DFT results

Q: What does r2SCAN give for FeVO4 (P-43m, No. 215)?
A: The mass density is 4.00 g/cc, the formation energy ΔEcp relative to the most competing phases is 108 meV atom⁻¹ and the crystal binding energy relative to isolated atoms is 5.51 eV per atom.
Measurements on FeVO4 (phase not stated) find a density of 3.65 g/cm³ (crystalline phase).

Q: What does r2SCAN+rVV10 give for CdTe (Pnnm, No. 58)?
A: The mass density is 5.87 g/cc, the formation energy ΔEcp relative to the most competing phases is 40 meV atom⁻¹ and the crystal binding energy relative to isolated atoms is 2.39 eV per atom.
Measurements on CdTe (zinc blende, F-43m) find a density of 5.8 g/cm³. Measurements on CdTe (β, F-43m) find a cohesive energy of 2.08 eV per atom (298 K).